Task: estimate the r2SCAN with HSE06 band edges result for the Si_{Y} defect in cubic Y2O3 (24d site (0.28, 0, 0.25), growth conditions most favorable to the defect).
Answer: defect formation energy at the valence band maximum (q = +1) -1.46 eV